At the rev-vdW-DF2 level, 1T-TiS2 in P-3m1 shows a density of states within about 0.2 eV of the Fermi level of 0.177 states/eV per atom and a mean Fermi velocity of 2.944 10⁵ m/s.
According to WC, the (311) surface of α′-Ag3In in Pm-3m (3.7 Å film) (remark: doubtful: it includes the strain energy of another functional's geometry) has a surface energy of 1.14 J/m².
At the DFT-HSE06 level, bromine incorporated on the tellurium sublattice in Pb1 Te2 in I4/mcm (1-in-16 replacement) (remark: doubtful: it includes the strain energy of another functional's geometry) shows a substitution energy of -0.19 eV.
At the DFT-HSE06 level, Bi2 Ca3 Eu1 Sb4 in Cm shows a density of states within about 0.4 eV of the Fermi level of 0.344 states/eV per atom, a spin polarisation near the Fermi level of 4.88 % and a largest spin moment on one atom of 6.699 μB.